{"compound": "Zn3TeS2", "space_group": "Cmc21, No. 36", "method": "DFT-LDA", "effective mass of electrons [mₑ]": 0.13}
{"compound": "Mg2GaAl2InO8", "space_group": "Cm", "method": "DFT (r2SCAN)", "E_form [eV per atom]": -2.7}
{"compound": "tetragonal WO3", "space_group": "P4/ncc, No. 130", "system": "Li_W defect, 1 of 8 replaced", "method": "PBE0", "remark": "doubtful", "total magnetic moment per cell [Bohr magnetons]": 3}
{"compound": "W3Cr(1 1 0) surface", "space_group": "Fm-3m, No. 225", "system": "4.4-Å-thick slab", "method": "vdW-DF-cx", "remark": "doubtful: it includes the strain energy of another functional's geometry", "E_surf [J/m²]": 3.6}
{"compound": "Zr6PdIn", "space_group": "Pm-3", "system": "Zn substituting for In, 1 in 4", "method": "PBEsol+DMFT", "largest local d moment surviving at long times in the paramagnet [Bohr magnetons]": 0.016, "maximum short-time (τ = 0) d-shell moment [Bohr magnetons]": 0.831}
{"compound": "Hf2TiNi(1 1 0) surface", "space_group": "P4/mmm, No. 123", "system": "11.0-Å-thick slab", "method": "PET-OMat-S (machine-learned potential)", "E_surf [J/m²]": 1.5}
{"compound": "CaMgAu2(11-20) surface", "space_group": "R-3m, No. 166", "system": "11.6-Å-thick slab", "method": "DFT-LDA", "remark": "doubtful: it includes the strain energy of another functional's geometry", "E_surf [J/m²]": 1.0}
{"compound": "LiCN4H2O", "space_group": "P-1, No. 2", "system": "2D form, layer count 1", "method": "MACE-MPA-0+D3(BJ) (machine-learned potential)", "E_form [eV per atom]": -0.5}
{"compound": "Ir2RhAl3", "space_group": "P4/mmm, No. 123", "system": "Vac_Ir^0 defect, relative to the pure elements, supercell of 24 atoms", "method": "vdW-DF", "remark": "doubtful: it includes the strain energy of another functional's geometry", "formation energy [eV]": 1.3}
{"compound": "VRh", "space_group": "P4/mmm", "system": "(101) surface, 10.8 Å film", "method": "WC", "remark": "doubtful: it includes the strain energy of another functional's geometry", "E_surf [J/m²]": 2.5}
{"compound": "CsPdTe", "space_group": "C2/m, No. 12", "method": "SevenNet-0 (machine-learned potential)", "Hill shear modulus [GPa]": 4.57, "Young's modulus E in the Hill approximation [GPa]": 12.30, "ν_VRH": 0.345, "speed of sound (longitudinal, polycrystalline) [km s⁻¹]": 1.889, "isotropic aggregate V_S [km s⁻¹]": 0.918, "elastic-constant Debye temperature T_D [K]": 91.82}
{"compound": "Mg5Sc3", "space_group": "Cmmm", "system": "Ta substituting for Sc (14-fold site), 1 in 12", "method": "hybrid DFT (HSE06)", "substitutional energy [eV]": 1.7}